Computed values

Q: What does r2SCAN ΔSCF on r2SCAN+rVV10 geometries give for a surface Ge atom (bonded to 3 Ge, and to C of the adsorbate; 0.6 Å below the adsorbate-free surface's top heavy atom) beside intact adsorbed CF3COOH on bare Ge(100), with buckled dimers (p(2×2)) (coverage 0.78 per nm²) (remark: a 3p hole stands in for the 3d one)?
A: The BE(Ge 3d5/2) relative to E_vac of the surface prior to adsorption (single-line experimental calibration) is 33.77 eV, the Ge 3d5/2 core-level shift with respect to the substrate line is -0.02 eV, the initial-state component of the Ge 3d5/2 binding energy shift with respect to the substrate line is -0.12 eV and the screening component of the substrate-referenced germanium 3d5/2 binding-energy shift is 0.10 eV.